MoSTe in P$\bar{3}$m1, trigonal, under biaxial strain of +0.8% in the (0001) plane by LDA => E(ε) − E(0) 1.850 meV/atom, average in-plane normal stress (+ tensile, − compressive) 1.760 GPa
In3GaTe4 in I422, +3% biaxial strain in the (001) plane by LDA => E(ε) − E(0) 8.324 meV/atom, average in-plane normal stress (+ tensile, − compressive) 1.492 GPa
TiPt3Si4 in Pm, -1.5% biaxial strain in the (001) plane by r²SCAN => E(ε) − E(0) 5.628 meV/atom, average in-plane normal stress (+ tensile, − compressive) -3.989 GPa
PtNi5Ge2Si4 in Pm, +3% biaxial strain in the (010) plane by GGA-PBEsol (remark: doubtful) => E(ε) − E(0) 9.915 meV/atom
2H-tungsten diselenide, under biaxial strain of +2% in the (0001) plane by GFN1-xTB (tight binding) => E(ε) − E(0) 9.192 meV/atom, average in-plane normal stress (+ tensile, − compressive) 3.765 GPa
chalcopyrite BeSiN2 in I-42d, +1.2% uniaxial strain along [001] by GGA-PBE => E(ε) − E(0) 1.152 meV/atom, tension-positive uniaxial stress 3.759 GPa
germanium selenide, two-dimensional (2D) nanosheet, biaxially strained in plane by -1.5% by PET-OMAD-S (machine-learned potential) => E(ε) − E(0) 3.956 meV/atom, average in-plane stress σ$_{2D}$ (+ tensile, − compressive) -1.099 N/m
Ga$_{3}$PAs$_{2}$ in Cm, monoclinic, ε_[010] = -2%, uniaxial by MACE-MPA-0 (machine-learned potential) => E(ε) − E(0) 3.033 meV/atom, tension-positive uniaxial stress -2.147 GPa
H2SeO4 in P212121, +1% uniaxial strain along [010], other dimensions held by r2SCAN+D3(BJ) => E(ε) − E(0) -0.083 meV/atom, tension-positive uniaxial stress 0.472 GPa
gallium in Cmce, orthorhombic, ε_[010] = +1%, uniaxial by PET-OMat-S (machine-learned potential) => E(ε) − E(0) 0.428 meV/atom, tension-positive uniaxial stress 0.696 GPa
InGa3O6 in Cm, +3% biaxial strain in the (001) plane by GFN1-xTB (tight binding) => E(ε) − E(0) 14.88 meV/atom, average in-plane normal stress (+ tensile, − compressive) 6.413 GPa
HfTi3O8 in C222, -1.2% uniaxial strain along [010] by LDA => E(ε) − E(0) 0.722 meV/atom, tension-positive uniaxial stress -1.428 GPa
WSSe, two-dimensional (2D) nanosheet, biaxially strained in plane by +3% by GFN1-xTB (tight binding) => E(ε) − E(0) 21.16 meV/atom, average in-plane stress σ$_{2D}$ (+ tensile, − compressive) 3.501 N/m
GeY$_{2}$Sb$_{2}$Te$_{7}$ in P3m1, trigonal, under biaxial strain of +3% in the (0001) plane by LDA => E(ε) − E(0) 13.10 meV/atom, average in-plane normal stress (+ tensile, − compressive) 2.202 GPa
molybdenum disulfide, two-dimensional (2D) nanosheet, biaxially strained in plane by +0.5% by GGA-PBEsol => E(ε) − E(0) 0.598 meV/atom, average in-plane stress σ$_{2D}$ (+ tensile, − compressive) 0.851 N/m
ordered LiCl$_{0.5}$I$_{0.5}$ in R$\bar{3}$m, rhombohedral, -3.6% biaxial strain parallel to (10$\bar{1}$0), zero out-of-plane strain by GGA-PBE => E(ε) − E(0) 11.46 meV/atom, average in-plane normal stress (+ tensile, − compressive) -2.515 GPa
Sc$_{3}$TaO$_{7}$ in C222$_{1}$, orthorhombic, under biaxial strain of -0.8% in the (010) plane by MACE-MPA-0+D3(BJ) (machine-learned potential) => E(ε) − E(0) 1.685 meV/atom, average in-plane normal stress (+ tensile, − compressive) -2.916 GPa
YHfCo11 in Imm2, +1.12% shear strain between [001] and [010] by PET-OMat-S (machine-learned potential) => E(ε) − E(0) 0.231 meV/atom, shearing stress 0.499 GPa
ordered W$_{0.75}$Mo$_{0.25}$Se$_{1.25}$Te$_{0.75}$ in Pm, monoclinic, [010], [001] shear strain component = +5.4% by MACE-MPA-0+D3(BJ) (machine-learned potential) => E(ε) − E(0) 3.052 meV/atom, shearing stress 0.732 GPa
ordered Sn$_{0.2}$Ge$_{0.8}$Se in Cm, monoclinic, under biaxial strain of -3% in the (001) plane by MACE-MPA-0 (machine-learned potential) => E(ε) − E(0) 7.179 meV/atom, average in-plane normal stress (+ tensile, − compressive) -1.452 GPa
Mg$_{17}$La$_{2}$ in P6$_{3}$/mmc, hexagonal, under biaxial strain of -1% in the (11$\bar{2}$0) plane by PET-MAD-S 1.6 (machine-learned potential) => E(ε) − E(0) 1.448 meV/atom, average in-plane normal stress (+ tensile, − compressive) -0.968 GPa
TiTaW$_{2}$Co$_{12}$ in Amm2, orthorhombic, +1.5% biaxial strain parallel to (001), zero out-of-plane strain by PET-OMat-S (machine-learned potential) => E(ε) − E(0) 8.657 meV/atom, average in-plane normal stress (+ tensile, − compressive) 7.596 GPa
Ga$_{2}$NP in R3m, rhombohedral, ε_[0001] = -1.6%, uniaxial by MACE-MPA-0 (machine-learned potential) => E(ε) − E(0) 1.524 meV/atom, tension-positive uniaxial stress -1.914 GPa
Cs4HfSnCl12 in R-3m, +3% biaxial strain in the (10-10) plane, other dimensions held by LDA => E(ε) − E(0) 6.902 meV/atom, average in-plane normal stress (+ tensile, − compressive) 1.203 GPa